First-principles data

Compound; System; Theory; Remark; Result
interstitial O in amorphous Ga-Zn oxide (Ga:Zn = 2:1); at a site where it rests at charge 0 as a peroxide ion, with O bonded to Ga at 2.04 Å, Ga at 2.21 Å, and O bonded to Zn at 1.94 Å, Ga at 2.03 Å, Fermi level at the conduction band minimum, against ½O2; HISS; "a learned potential made the glass; not checked against measurements, and a related check on crystals missed; a single hole may be bound too weakly; one site in one model"; defect formation energy, q = -1 -0.58 eV
gas-phase dissociative ionization e⁻ + CF3OCF=CF2 → CF2CFO⁺ + CF3 + 2 e⁻; parent molecule: perfluoro(methyl vinyl ether); r2SCAN-D4//ωB97X-D3(BJ); -; reaction threshold energy from thermochemistry at 0 K 11.66 eV
Pca2_1 HfO2 (010) slab in vacuum (4 cation layers); polar axis c, in-plane lattice relaxed, with areas as cut, bare; r2SCAN+rVV10; "not checked against measurements; the k-mesh can miss a band edge"; "IP (average of both sides) 7.52 eV; χ (mean of both faces) 3.26 eV; theoretical Eg (counting any surface states) 4.26 eV"
m-zirconium(IV) oxide; Os_Zr, net spin 1 μB at charge -3 and 0 μB at charge -4, in a metastable form at charge -3; HISS; "one charge is never the lowest (negative U); such barriers missed their lab check, and real ones can be far lower"; "classical barrier for electron capture at charge state -3 (configuration-coordinate diagram) 0.01 eV; electron capture barrier from Marcus theory (initial charge state -3) 0.01 eV"